Compound	Symmetry	Theory	Result
monoclinic actinium scandium indium oxide (Ac2ScInO6)	No. 14	DFT-r2SCAN	principal EFG component V_zz at the Sc site 0.45 ×10²¹ V/m²; Sc-site field-gradient asymmetry parameter 0.91; Sc quadrupolar coupling constant C_Q (absolute value) 2.41 MHz; highest Sc NQR frequency 0.469 MHz; principal EFG component V_zz at the In site 1.20 ×10²¹ V/m²; In-site field-gradient asymmetry parameter 0.70
tetragonal intermetallic Ti2TaNb	No. 123	DFT-r2SCAN	E_f 0.10 eV per atom